Simulation summary

The (110) face of Pb2Sn4S3Se3 (space group P2/m) (film 3.6 angstroms in thickness) was studied in PBEsol, where its theoretical min. direct gap equals 0.411 eV.
The (010) face of YHOSe (space group P21/m) (film 17.8 angstroms in thickness) was studied in HSE06, where its theoretical min. direct gap equals 3.356 eV.
Within PBEsol, the (100) face of AgTlI2 (space group I4/mcm) (film 12.3 angstroms in thickness) is found to have a theoretical min. direct gap of 1.347 eV.
The (100) surface of Zn2SnGeAs4 (space group I-4) (5.7 Å film) was studied in HSEsol, where its theoretical min. direct gap equals 0.465 eV.
Within HSE06+D3, TiPtSe4 (space group C2/m) is found to have a theoretical min. direct gap of 1.136 eV.
The (001) surface of KCN (space group Pmmn) (10.5 Å film) was studied in MVS, where its theoretical min. direct gap equals 5.505 eV.
CsAlCl4 (caesium tetrachloroaluminate) (space group Pnma) was studied in HISS, where its theoretical min. direct gap equals 7.564 eV.
Within HSE06, the (100) surface of Sr5Se4Te (space group I4/m) (9.9 Å film) is found to have a theoretical min. direct gap of 3.208 eV.